Computed values

trinickel silicide (110) on top of CuBS$_2$(101) / r²SCAN+rVV10 / shortest nearest-neighbor distance across the interface 2.16 angstrom / interfacial dipole shift -0.274 eV
silver(001) bonded to alumina(100) (β-gallia structure) / r²SCAN+rVV10 (remark: this method failed a lab check: a work of adhesion's change between two substrates) / ideal work of separation (W$_{sep}$) 0.540 J/m2 / min(W$_{sep}$, 2γ_metal) 0.537 J/m2 / Young–Dupré contact angle 126 degrees; vs experimental value: Ag on Al2O3 (α): work of adhesion = 0.435 J/m² (solid metal, hydrogen atmosphere, high temperature, contact angle)
magnesium oxide (100)/BaHfN$_2$(001) stack / r²SCAN+rVV10 with HSE06 band edges / valence band offset E$_v$(MgO) − E$_v$(BaHfN$_2$) -1.84 eV / conduction band offset E$_c$(MgO) − E$_c$(BaHfN$_2$) 2.71 eV
P63/mmc Co(10-10) on Pnma Sb2Se3(101) / r²SCAN+rVV10 (remark: this method failed a lab check: work of separation) / separation work 2.00 J/m2
AuSn(10$\bar{1}$1)/hexagonal cadmium selenide (10$\bar{1}$0) / r²SCAN+rVV10 with HSE06 band edges (remark: this method failed a lab check: a barrier's change between two metals on one substrate) / n-type barrier height 0.434 eV / p-type barrier height 1.02 eV
yttrium fluoride (101) on top of magnesium bromide (0001) / r²SCAN+rVV10 / separation work 0.216 J/m2 / shortest nearest-neighbor distance across the interface 3.05 angstrom / interfacial dipole shift 0.287 eV
Fm-3m LaSe(100) on I-42d MgGeAs2(110), fit 2 / r²SCAN+rVV10 (remark: this method failed a lab check: work of separation) / separation work 1.37 J/m2
amorphous Al0.9Ge0.1O1.55 on GaN / r²SCAN with hybrid band edges (remark: a learned potential made the glass; this method failed a lab check: barrier for electrons) / conduction band offset (Al$_{0.9}$Ge$_{0.1}$O$_{1.55}$ minus GaN) 2.62 eV
Fm-3m KF(100) on R-3m RbSmSe2(10-14) / r²SCAN+rVV10 / separation work 0.376 J/m2 / shortest nearest-neighbor distance across the interface 2.30 angstrom / interfacial dipole shift -1.88 eV
IrGe(001)/Ga$_2$AsP(001) [zincblende (100)] / r²SCAN+rVV10 with HSE06 band edges (remark: this method failed a lab check: a barrier's change between two metals on one substrate) / n-type barrier height 1.32 eV / p-type barrier height 0.438 eV
AuSn$_4$(110) on top of silver indium telluride (001), lattice match 2 / r²SCAN+rVV10 / shortest nearest-neighbor distance across the interface 2.77 angstrom / interfacial dipole shift -1.07 eV
tungsten(110) bonded to divanadium carbide (110) (ζ-Fe2N structure) / r²SCAN+rVV10 / ideal work of separation (W$_{sep}$) 4.76 J/m2 / min(W$_{sep}$, 2γ_metal) 4.76 J/m2 / Young–Dupré contact angle 77.5 degrees / separation between the metal and substrate slabs 1.88 angstrom
Bi(0001) on N-ended TaN(10−12) (tungsten carbide structure) / r²SCAN+rVV10 / ideal work of separation (W$_{sep}$) 0.590 J/m2 / min(W$_{sep}$, 2γ_metal) 0.592 J/m2 / Young–Dupré contact angle 25.5 degrees / separation between the metal and substrate slabs 2.21 angstrom
zirconium pentatelluride (010)/aluminum arsenide (111)A / r²SCAN+rVV10 with HSE06 band edges (remark: this method failed a lab check: a barrier's change between two metals on one substrate) / n-type barrier height 0.835 eV / p-type barrier height 1.14 eV
tantalum hemicarbide (01$\bar{1}$1) on top of NaMgAs(101) / r²SCAN+rVV10 (remark: this method failed a lab check: work of separation) / separation work 1.19 J/m2
tantalum diarsenide (20$\bar{1}$) on top of hafnium disulfide (0001) / r²SCAN+rVV10 / shortest nearest-neighbor distance across the interface 3.28 angstrom / interfacial dipole shift -0.157 eV
Cu$_3$Sn(021) on top of Na$_3$OCl(100) / r²SCAN+rVV10 / shortest nearest-neighbor distance across the interface 1.96 angstrom / interfacial dipole shift 2.44 eV
cubic gallium nitride (110)/silica(101) (I$\bar{4}$2d) stack / r²SCAN+rVV10 with HSE06 band edges / valence band offset E$_v$(GaN) − E$_v$(SiO$_2$) 1.98 eV / conduction band offset E$_c$(GaN) − E$_c$(SiO$_2$) -2.84 eV; vs experimental value: the interface of GaN with SiO2: valence band offset = 3.2 eV (GaN's edge is the higher, PEALD SiO2, XPS), conduction band offset = 3.6 eV (SiO2's edge is the higher, MBE film, in situ XPS/UPS)
platinum manganese (001) on top of silicon disulfide (010) / r²SCAN+rVV10 / shortest nearest-neighbor distance across the interface 2.37 angstrom / interfacial dipole shift -0.609 eV
YGe(010) on top of Cu$_2$MgSiSe$_4$(010) / r²SCAN+rVV10 (remark: this method failed a lab check: work of separation) / separation work 1.02 J/m2
Y5Ge3 on Ge(001) / r²SCAN with HSE06 band edges / n-type barrier height 0.324 eV / p-type barrier height 0.328 eV
amorphous SiO2/HfO2 with an oxide layer of 75% Al and 25% Yb / r2SCAN (remark: a learned potential made the glass) / change in thickness on adding the layer 2.08 angstrom / ΔE per cation vs. crystalline oxide 0.346 eV
monoclinic Sc$_4$GaTe$_3$ [P2/c, monoclinic], partner: MgO(001) / r2SCAN / work of adhesion to MgO(001) (r2SCAN) 0.44 J/m2 / r2SCAN adhesion-to-cohesion ratio on the (001) surface of MgO 0.39 / γ$_{int}$ with MgO(001) (r²SCAN) 1.21 J/m2
rhombohedral Ni$_4$Ga$_3$Ge [R3, rhombohedral] / r2SCAN / incompressibility 164 GPa